First-principles data

Q: What does PBEsol + Boltzmann transport with a constant mean free path give for La3Ni2B2N3 [I4/mmm] (cell and coordinates from the r²SCAN meta-GGA) (remark: not checked against measurements)?
A: The transverse orbital magnetoresistance Δρ/ρ at Bλ = 100 T nm (averaged over three axes) is 2.3 %, the transverse orbital magnetoresistance Δρ/ρ at Bλ = 1000 T nm (averaged over three axes) is 58 %, the longitudinal orbital MR (three-axis average, field × mean free path = 100 T nm) is 1.0 % and the longitudinal orbital MR (three-axis average, field × mean free path = 1000 T nm) is 20 %.

Task: estimate the r2SCAN+rVV10 result for a vacuum-separated Hf0.5Zr0.5O2 (101) slab containing 6 cation planes and constructed from the non-centrosymmetric orthorhombic structure (space group Pca2_1) (polar axis: c, ordering: alternate Hf/Zr planes, positive face: F⁻ added, negative face: O → F, count on each face: 1 per 37 Å² cell) (remark: the same calculation in HSE06 missed its lab check; the k-mesh can miss a band edge).
Answer: ionisation potential from the bulk valence band maximum at the positively polarised face 7.28 eV and ionization energy from the bulk VBM at the negative polar surface 7.60 eV

Q: What does r2SCAN+rVV10//rev-vdW-DF2 give for the reaction CCN* → C2* + N* on Ni-terminated δ-Ni2Si(100) (axes b < a < c) (remark: not checked against measurements)?
A: The reaction energy for separately adsorbed reactants and products is -0.02 eV.

Task: estimate the RPBE//r2SCAN+rVV10 result for the reaction O-Mg(C5H5)* + H2O → O-Mg(OH)* + CpH (co-reactant's ligand exchange; following O-H* + MgCp2 → O-Mg(C5H5)* + CpH; the grafted Mg is bonded to one O and one OH of the surface) on amorphous InGaZnO4 with 6.9×10¹⁴ OH/cm² (surface cell area 1.16 nm²) (remark: not checked against measurements; one patch of a glass that a learned potential made).
Answer: pre-reaction adsorption energy, negative when bound -0.05 eV, ΔE_rxn from the separated reactants to the separated products -0.02 eV, E(separated products, best site found) − E(separated reactants) -0.80 eV, product-complex energy relative to the separated reactants (products adsorbed, not yet desorbed) -0.18 eV and energy of desorption of the gaseous product 0.16 eV

Q: What does r2SCAN on r2SCAN+rVV10 geometries give for a surface Ti atom (bonded to 8 Si, and to N of the adsorbate; 0.1 Å below the adsorbate-free surface's top heavy atom) beside reacted NO (split into N (on Si and Ti) and O (on Si and Ti)) on clean (001)-oriented C54 TiSi2 surface (adsorption density 0.64 nm⁻²) (remark: the thin slab distorts; the surface is metastable, as it has a lower form; other products may be lower)?
A: The ground-state partial charge on Ti from Bader analysis is 1.25 e and the QTAIM charge of Ti in the presence of the core hole, including the hole's charge is 0.85 e.

Task: estimate the B2GP-PLYP-D3(BJ)//ωB97X-D3(BJ) result for the gas-phase dissociative electron attachment e⁻ + P(SiH3)3 → P(SiH3)2 + SiH3⁻ (remark: not checked against measurements).
Answer: 0 K thermochemical threshold energy 1.89 eV

Q: What does harmonic transition-state theory on r2SCAN+rVV10//rev-vdW-DF2 give for TiCl2* → TiCl* + Cl* on N/Ti-terminated TiN(100) (remark: the same calculation in rev-vdW-DF2 missed its lab check on barriers; the saddle has no imaginary mode on a rigid slab)?
A: The log10(k_f/s⁻¹) at 200 °C is -4.3, the log10(k_f/s⁻¹) at 300 °C is -1.3, the log10(k_f/s⁻¹) at 400 °C is 0.8 and the log10 of the backward rate constant in site⁻¹ s⁻¹ at 300 °C and unit coverages is 9.8.

Task: estimate the RPBE//rev-vdW-DF2 result for the reaction TiCpCl3(g) + 4 Al(CH3)3(g) + 13/2 H2(g) → Al3Ti(s) + AlCl3(g) + CpH(g) + 12 CH4(g) (remark: this method missed its lab check, putting depositions too far uphill).
Answer: reaction energy from total electronic energies -8.47 eV, reaction Gibbs energy at 200 °C with all gaseous species at partial pressures of 1 bar -7.83 eV, reaction Gibbs energy at 300 °C with all gaseous species at partial pressures of 1 bar -7.90 eV and reaction Gibbs energy at 400 °C with all gaseous species at partial pressures of 1 bar -7.94 eV

Q: What does PBEsol give for nitrogen diffusing interstitially in ZnO (zinc monoxide) (path: the lowest for long-range travel, charge +1) (remark: a rival form or path lies close; the supercell may bias an open shell's anisotropy; not checked against measurements)?
A: The dE_m/dε for in-plane biaxial strain, (001) plane (ε > 0 in tension) is 46 meV/%, the smallest signed change in migration barrier per unit tensile strain over all orientations, uniaxial stress along [100] is 0 meV/% and the maximum strain derivative of the migration barrier over orientations, uniaxial stress along [100] (tensile strain positive) is 37 meV/%.

Q: What does ωB97M-V//ωB97X-D3(BJ) give for the gas-phase dissociation NCl3⁻ (much stretched) → NCl2 + Cl⁻ (remark: not checked against measurements)?
A: The energy of dissociation at 0 K is 0.23 eV.

Task: estimate the r2SCAN on r2SCAN+rVV10 geometries result for a C atom (in C12H30HfN3; bonded to 2 H, N and C; one of 5 alike) of the adsorbed product of the step O-H* + Hf(NEt2)4 → O-Hf(NEt2)3* + HNEt2 on hydroxylated monoclinic HfO2(-111), with 2.3 terminal OH and 2.3 bridging OH per nm² (coverage 0.76 per nm²) (remark: the product may have lower forms).
Answer: ground-state partial charge on C from Bader analysis 0.42 e, QTAIM charge of C in the presence of the core hole, including the hole's charge -0.74 e, adsorbate's uptake of Bader electrons in response to core ionisation (overstates the charge transfer) 0.13 and difference between the highest and lowest initial-state C 1s shifts of like atoms 0.36 eV

Task: estimate the detailed balance with unit sticking on r2SCAN+rVV10//rev-vdW-DF2 result for atomic iodine adsorbed on tetragonal WSi2(112) with Si termination (remark: the same calculation in rev-vdW-DF2 missed its lab check on binding energies).
Answer: log10 of the rate constant for desorption in s⁻¹ at 200 °C -15.9, log10 of the rate constant for desorption in s⁻¹ at 300 °C -10.7 and log10 of the rate constant for desorption in s⁻¹ at 400 °C -7.0

Task: estimate the LAK on r2SCAN geometries result for an In atom (neighbours O at 2.07, 2.08, 2.12, 2.14 and 2.39 Å; nearest metal Ga at 3.14 Å; 5.3 Å from the defect) at an O vacancy (charge +1; the missing O was bonded to 1 In and 2 Ga; nearest metals Ga at 1.7 Å, In at 1.9 Å, Ga at 2.3 Å, In at 2.7 Å and Ga at 3.5 Å) in a-InGaO (In:Ga = 1:2) (remark: a learned potential made the glass; this form is never the stable one in HSE06).
Answer: atomic s spin population ρ_s in the PAW sphere 0.002 electrons, atomic p spin population (PAW sphere) 0.000 electrons and net spin of d character in the atom's projector augmented-wave sphere 0.000 electrons

Task: estimate the HSE06 on r2SCAN geometries result for an O atom (neighbours Zn at 2.00 Å (which has 4 O), Zn at 2.01 Å (4 O), Zn at 2.05 Å (4 O), In at 2.06 Å (4 O); 2.7 Å from the defect) at an O vacancy (charge +1; the missing O was bonded to 3 In; nearest metals In at 2.1 Å, In at 2.1 Å, In at 2.5 Å, Zn at 2.9 Å and In at 3.3 Å) in amorphous oxide with a metal composition of In:Ga:Zn = 4:2:3 (remark: a learned potential made the glass; it may ionize in a larger cell; this form is never the stable one in HSE06).
Answer: atomic s spin population ρ_s in the PAW sphere 0.011 electrons and atomic p spin population (PAW sphere) 0.071 electrons

Q: What does transition-state theory on r2SCAN+rVV10 give for the reaction N-H* + HfCp(NMe2)3 → N-Hf(NMe2)3* + CpH (HfCp(NMe2)3 = (cyclopentadienyl)tris(dimethylamido)hafnium) on AlN(0001), with NH2 on three in four of the top Al atoms and NH3 on the rest (1.00 nm² cell, gas at 10 Pa) (remark: this method missed its lab check on sticking probabilities; a lower path may exist; other bonds change too; the polar slab has an unscreened field; with estimated vibrations)?
A: The log10 of the net turnover frequency in s⁻¹ at 150 °C, neglecting competing reactions is -33.4, the log10 of the net turnover frequency in s⁻¹ at 250 °C, neglecting competing reactions is -27.8, the log10 of the net turnover frequency in s⁻¹ at 350 °C, neglecting competing reactions is -24.0 and the log10 of the net turnover frequency in s⁻¹ at 450 °C, neglecting competing reactions is -21.3.

Task: estimate the optB88-vdW//rev-vdW-DF2 result for Al(CH3CH(CH2)CH3)Cl2/RuAl(100) (Al-terminated) (remark: the same calculation in rev-vdW-DF2 missed its lab check).
Answer: ΔE_ads (negative for stable adsorption) -2.45 eV and formation energy w.r.t. Al(s) + CH4(g) + HCl(g) + H2(g) -2.32 eV